## Fe6NiRh in Cmmm
r2SCAN results
density of states at the Fermi energy: 0.44 per eV per atom

## GaSrSi in Pmmm
r2SCAN results
density of states at the Fermi energy: 0.33 per eV per atom

## Nb4InC2Bi in P-6m2
r2SCAN results
density of states at the Fermi energy: 0.42 per eV per atom

## IrFe2B in Cmcm
r2SCAN results
density of states at the Fermi energy: 0.45 per eV per atom

## YLa4Te5 in I4/mmm
r2SCAN+rVV10 results
density of states at the Fermi energy: 0.65 per eV per atom

## SnZnNb14 in P4/mmm
r2SCAN results
density of states at the Fermi energy: 1.09 per eV per atom

## CuAu7Ga2Sb2 in I4/mmm
r2SCAN results
density of states at the Fermi energy: 0.35 per eV per atom

## Zr5Ge3 in P63/mcm
r2SCAN results
density of states at the Fermi energy: 0.42 per eV per atom